Calculated properties

1. CaMn(CO3)2 (space group R-3), temp. 600 K: r²SCAN+U cubic forces at classical thermal displacements percent of harmonic 18, four phonon percent of heat carrying phonons scattering 30, tunnelling percent of conductivity 26
2. PbCrO(BO3) (space group Pnma), at 600 K: r²SCAN+U cubic forces at classical thermal displacements percent of harmonic 18, four phonon percent of heat carrying phonons scattering 11, tunnelling percent of conductivity 12
3. Na3LiWO5 (space group P-1), temp. 300 K: r²SCAN cubic forces at classical thermal displacements percent of harmonic 18, four phonon percent of heat carrying phonons scattering 8, tunnelling percent of conductivity 18
4. Cu2MgSiTe4 (space group I-42m), temp. 600 K: r²SCAN+rVV10 cubic forces at classical thermal displacements percent of harmonic 30, four phonon percent of heat carrying phonons scattering 28, tunnelling percent of conductivity 4
5. RbNaO (space group P4/nmm), at 300 K: r²SCAN cubic forces at classical thermal displacements percent of harmonic 20, four phonon percent of heat carrying phonons scattering 22, tunnelling percent of conductivity 11
6. ordered Ba0.5Ca0.5O (space group Pnma), temp. 600 K: r²SCAN cubic forces at classical thermal displacements percent of harmonic 23, four phonon percent of heat carrying phonons scattering 15, tunnelling percent of conductivity 24
7. NiP2O6 (space group C2/c), temp. 300 K: r²SCAN+U cubic forces at classical thermal displacements percent of harmonic 12, four phonon percent of heat carrying phonons scattering 12, tunnelling percent of conductivity 4
8. FeZr6Cl14 (space group Cmce), temp. 600 K: r²SCAN+rVV10 cubic forces at classical thermal displacements percent of harmonic 24, four phonon percent of heat carrying phonons scattering 17, tunnelling percent of conductivity 24
9. FeO (space group C2/c), at 300 K: r²SCAN+U cubic forces at classical thermal displacements percent of harmonic 20, four phonon percent of heat carrying phonons scattering 7, tunnelling percent of conductivity 3
10. AgCrTeO6 (space group Cc), temp. 300 K: r²SCAN cubic forces at classical thermal displacements percent of harmonic 15, four phonon percent of heat carrying phonons scattering 6, tunnelling percent of conductivity 4
11. Ba8V7O22 (space group C2/m), temp. 600 K: r²SCAN+U cubic forces at classical thermal displacements percent of harmonic 24, four phonon percent of heat carrying phonons scattering 24, tunnelling percent of conductivity 54
12. scacchite (MnCl2) (space group R-3m), temp. 300 K: r²SCAN+U+rVV10 cubic forces at classical thermal displacements percent of harmonic 22, four phonon percent of heat carrying phonons scattering 10, tunnelling percent of conductivity 3